Computed values

DFT (r2SCAN) run on Ba2YMn3O8 (space group No. 123) finished: largest local spin magnetic moment μ_spin = 3.960 μB
DFT (r2SCAN) run on CrSBr, sheet, -1.2% uniaxial strain in its plane, at right angles to a shortest lattice vector finished: largest local spin magnetic moment μ_spin = 3.059 μB, strain energy Es = 1.529 meV per atom, in-plane uniaxial stress (+ tensile, − compressive) = -1.437 N/m